PET-MAD-S 1.6 (machine-learned potential) run on α-LiFeO2-type LiInO₂, ε_biax = -3.6% in the (001) plane, all other strains zero finished: energy relative to the unstrained structure = 36.02 meV atom⁻¹, average of the two in-plane principal stresses (tension taken as positive) = -16.49 GPa
MACE-MPA-0 (machine-learned potential) run on HfSiO4 [P21], -3% biaxial strain in the (001) plane, other dimensions held finished: energy relative to the unstrained structure = 1.809 meV atom⁻¹, average of the two in-plane principal stresses (tension taken as positive) = -0.681 GPa